{"formula": "clean (110) facet of W", "case": "reaction Ru(EtCp)2 → C14H17Ru* + H* (by C-H scission; Ru(EtCp)2 = bis(ethylcyclopentadienyl)ruthenium) at a full inhibitor layer of butanethiol (bound by BuSH → C4H9* + S* + ½ H2; 2.7 per nm²), less one molecule per cell,, 1.48 nm² of surface per supercell", "xc": "r2SCAN+rVV10", "remark": "not checked against measurements", "transition-state energy relative to the separated reactants [eV]": -0.54, "activation energy E_a referenced to the adsorbed state [eV]": 1.02, "transition-state energy difference between the inhibited and uninhibited surfaces (inhibited − uninhibited, each at its best site) [eV]": 3.48}
{"formula": "three-coordinated Si defect (2 × N, 1 × O neighbors) near the interface of Si(001) with Si2N2O", "case": "3.4 Å into the amorphous Si2N2O from interface 2, total charge 0, reaction: Si-H + NH3 → Si-NH2 + H2", "xc": "RPBE + transition-state theory with a kT/h prefactor", "remark": "one path at one site in one model; the bonds that change differ from those named; not checked against measurements", "log10 of the ZPE-corrected forward rate constant in s⁻¹ at 125 °C": -14.0, "log10 of the ZPE-corrected forward rate constant in s⁻¹ at 400 °C": -2.7, "log10 of the ZPE-corrected reverse rate constant in s⁻¹ at 125 °C": 3.3, "log10 of the ZPE-corrected reverse rate constant in s⁻¹ at 400 °C": 7.4}
{"formula": "HfOF2 in amorphous form", "case": "reaction Hf(CH3)2* + 2 F* → Hf vacancy + HfF2(CH3)2(g) at a top Hf atom (originally bonded to 6 F), periodic surface cell, 1.39 nm² in area", "xc": "HSE06-D3(BJ)//r2SCAN+rVV10", "remark": "not checked against measurements; one site of one small amorphous model", "etch product desorption energy [eV]": 2.24}
{"formula": "the gas-phase dissociative ionization e⁻ + FeCpMe(CO) → FeCpMe + CO⁺ + 2 e⁻", "xc": "B2GP-PLYP-D3(BJ)//ωB97X-D3(BJ)", "remark": "not checked against measurements; a structure keeps a stray imaginary mode", "minimum energy thermochemically required for the reaction at 0 K [eV]": 14.92}
{"formula": "3C-SiC (F-43m) containing 1.5×10²¹ cm⁻³ of substitutional Bi_C (3.12% of the C sublattice)", "case": "periodically repeated neutral dopants, lattice constants fixed at the undoped r2SCAN values, no SOC", "xc": "HSE06 on r2SCAN geometries", "remark": "not checked against measurements; the valence band edge is ill-defined", "calculated ⟨E⟩ − E_v of the impurity band in the bandgap [eV]": 0.52, "calculated lower edge of the impurity band (IB) in the bandgap relative to E_V [eV]": 0.28, "calculated in-gap impurity band top (VBM = 0) [eV]": 0.66, "in-gap impurity band (IB) occupancy [%]": 100, "Bi-projected weight of the in-gap impurity band [%]": 28, "degree of localisation of the in-gap impurity band on the atoms neighbouring Bi [%]": 14}
{"formula": "polar orthorhombic (Pca21) Hf0.5Zr0.5O2 with Sn on 6.25% of the cation sites and uncompensated vacancies on 3.12% of the O sites", "case": "stress-free, one quasi-random Hf15Zr15Sn2O62 cell, uniform polarization reversal with oxygen crossing the cation planes, through Pbcm", "xc": "DFT-r2SCAN", "remark": "the same calculation in r2SCAN+rVV10 missed its lab check; real films switch at far lower fields", "homogeneous-switching coercive field from the path's steepest slope, forward [MV/cm]": 14.8, "backward-switching intrinsic E_c, from the steepest gradient of the energy–polarization path [MV/cm]": 14.7}
{"formula": "amorphous indium zinc oxide (In:Zn = 5:1 in atomic ratio) with interstitial oxygen", "case": "where at net charge 0 the defect is a peroxide dumbbell, its two O ends bound to In at 2.16/2.24 Å and 2.16/2.28 Å respectively", "xc": "DFT-HSE06", "remark": "a learned potential made the glass; not checked against measurements, and a related check on crystals missed; a single hole may be bound too weakly; one site in one model; includes a lasting rearrangement of the glass", "(0/−) charge transition level below the CBM [eV]": -0.12, "(−/2−) charge transition level below the CBM [eV]": 0.79, "(0/−) charge transition level above the VBM [eV]": 1.87, "(−/2−) charge transition level above the VBM [eV]": 0.96}
{"formula": "Al1 Co1", "sg": "Pm-3m", "case": "interstitial Cl atom (Cl_i), Cl at its preferred site, with 4 Co and 2 Al in its coordination shell", "xc": "DFT-r2SCAN", "remark": "run without spin, though r2SCAN would give the crystal moments", "d_min(Cl-Co) [Å]": 1.98, "d_min(Cl-Al) [Å]": 2.06, "separation of the chlorine atom from the closest ideal Cl-neighboring aluminum lattice site [Å]": 1.56}
{"formula": "wurtzite AlN with Zn on 8.33% of the cation sites and Si on 8.33% of the cation sites", "case": "(0001) film at +3% biaxial strain, one quasi-random Al40Zn4Si4N48 cell", "xc": "DFT (LDA)", "remark": "not checked against measurements", "static dielectric constant perpendicular to c at fixed strain": 9.09, "ε_33^S (static)": 10.72}
{"formula": "reaction MoCp2Cl* + Al(CH3)3Cl* → Mo(CH3)Cp2Cl* + Al(CH3)2Cl* on Mo(110)", "xc": "RPBE//rev-vdW-DF2", "remark": "a pose with a barely broken bond is lower; close to its periodic image, so may depend on the cell's size; the barrier may be far too high, as the path may not begin at the reactant's lowest pose; only an estimate, as no saddle converged", "activation energy relative to the separately adsorbed reactants [eV]": 2.66}
{"formula": "gaseous SeOF4⁺", "case": "doublet, cation of: tetrafluorooxoselenium", "xc": "ωB97X-D3(BJ)", "maximum bond angle θ(F-Se-O) [°]": 124}
{"formula": "the reaction CH2CCH* → CHCCH* + H* on Cu(111)", "xc": "RPBE//rev-vdW-DF2", "remark": "not checked against measurements", "reaction energy at infinite separation of the adsorbed species [eV]": 0.65}
{"formula": "conversion of CH* + O* to OH* + C* on the Pt(111) slab", "xc": "rev-vdW-DF2", "r(C···H) of the scissile bond in the transition structure [Å]": 1.33, "H-O bond length in the transition state (forming bond) [Å]": 1.34, "rigid-slab imaginary frequency at the first-order saddle point, given as a positive number [cm^-1]": 1622, "q_Bader(ads) at the TS [e]": -0.74, "change in forward activation energy on including zero-point energy [eV]": -0.14}
{"formula": "Ge(100)-(2×1) with H-Ge-Ge-H surface dimers (one H per dimer atom)", "case": "reaction Ge-H* + SiH4 → Ge-SiH3* + H2, A = 1.28 nm², P = 10 Pa", "xc": "transition-state theory on HSE06-D3(BJ)//r2SCAN+rVV10", "remark": "r2SCAN+rVV10 missed its lab check on sticking probabilities; other bonds change too", "Arrhenius activation energy for reaction from the adsorbed state (250 °C) [eV]": 1.80, "log k (base 10, k in s⁻¹) for the surface reaction from the adsorbed state at 250 °C": -5.6, "common logarithm of the rate coefficient for the reverse process (per second) at 250 °C": -9.8, "log10 γ (γ = reaction probability per collision) at 250 °C": -17.4}
{"formula": "gas-phase reaction ZrCl3I → ZrCl3 + I", "xc": "a collision-limit estimate on ωB97M(2)//PBE0-D3(BJ)", "remark": "not checked against measurements", "common logarithm of an upper bound on the high-pressure-limit rate constant in s⁻¹ at 200 °C": -19.6, "common logarithm of an upper bound on the high-pressure-limit rate constant in s⁻¹ at 300 °C": -13.3, "common logarithm of an upper bound on the high-pressure-limit rate constant in s⁻¹ at 400 °C": -8.9}
{"formula": "(111)-oriented silicon passivated with one hydrogen atom on each topmost atom", "case": "ordered monolayer of the alkyne C6H10 (Si-H* + R-C≡CH → Si-CH=CHR*, R = butyl), packing density 3.91 molecules/nm², 2 per supercell", "xc": "rev-vdW-DF2", "remark": "this kind of calculation missed its lab check; such tilts were far too large", "mean polar angle of the tail axes w.r.t. the surface normal [°]": 51}
{"formula": "gaseous ZnCl2(PMe3)", "case": "name: dichloro(trimethylphosphine)zinc", "xc": "binary-encounter-Bethe (BEB) theory on Hartree-Fock orbitals with an ωB97M-V threshold", "remark": "not checked against measurements", "total cross section for ionization by electron impact at 10 eV [Å²]": 0.0750, "total cross section for ionization by electron impact at 12 eV [Å²]": 0.650, "total cross section for ionization by electron impact at 15 eV [Å²]": 2.88, "total cross section for ionization by electron impact at 20 eV [Å²]": 7.31, "total cross section for ionization by electron impact at 30 eV [Å²]": 13.8, "total cross section for ionization by electron impact at 50 eV [Å²]": 19.3}
{"formula": "intermediate 1 for H2SO4-assisted Si-N hydrolysis of Si(OH)3-N(SiH3)2 (Si3N4 cluster model) in water", "case": "3 further explicit waters, etchant at 1 mol/L, its parts already together, associative path; at this point: adduct", "xc": "B3LYP-D4/C-PCM", "Si(central)–N(leaving) bond length [Å]": 1.982}
{"formula": "SiH2* on Si-terminated NiSi2(111)", "xc": "optB88-vdW//rev-vdW-DF2", "remark": "the same calculation in rev-vdW-DF2 missed its lab check", "reaction energy of formation from gaseous SiH4 and gaseous H2 [eV]": -0.25}
{"formula": "Si(OH)3-OSiH3 (solvent: water)", "case": "before the bond indicated by the dash is attacked", "xc": "B3LYP-D4/C-PCM", "Si(central)–O(leaving) bond length [Å]": 1.618}
{"formula": "amorphous In-Zn oxide (In:Zn = 1:1)", "case": "O atom (bonded to 3 In and 1 Zn; 3.03 Å from the defect) at interstitial H (charge +1; as a hydroxyl; nearest metals In at 2.5 Å, In at 2.7 Å, In at 2.7 Å, Zn at 2.8 Å and Zn at 2.9 Å)", "xc": "DFT-r2SCAN", "remark": "not checked against measurements; a learned potential made the glass; includes a lasting rearrangement of the glass; without the cell's charged background, about 0.2 eV higher per unit of positive charge; with the core hole its sign may differ", "initial-state O 1s core-level binding energy shift relative to the O average in the defect-free film [eV]": -0.01, "O 1s BE shift (initial state only, same atom, defective minus pristine) [eV]": 0.16}
{"formula": "hybrid organosilica glass (SiCOH) with CH2 substituted for one in four bridging oxygens (simulation cell Si32C16O48H32)", "case": "one NO molecule, at the bottleneck of one cell, ring of 8 Si, 2 C and 6 O atoms, centered 1.35 Å from the nearest atom of the unperturbed glass, shortest contact O–H 2.33 Å", "xc": "PBE0-D3(BJ) on r2SCAN+rVV10 geometries", "remark": "not checked against measurements; the glass is a bond-switching model; the search can miss sites where the gas takes an electron or reacts; a lower site may be missing", "overall diffusion barrier along the optimal minimum-energy path (MEP) through the glass, referenced to the lowest-energy site [eV]": 0.74}
{"formula": "dissociation step *CH2CCC → *CH2C + *C2 on the (111) facet of NiSi terminated by both Ni and Si", "xc": "rev-vdW-DF2", "remark": "not checked against measurements", "reaction energy at infinite separation of the adsorbed species [eV]": 0.51}
{"formula": "gaseous InH2Me", "case": "name: dihydrido(methyl)indium", "xc": "ωB97M-V without VV10//ωB97X-D3(BJ)", "remark": "not checked against measurements", "average static electronic dipole polarizability [Å^3]": 7.90}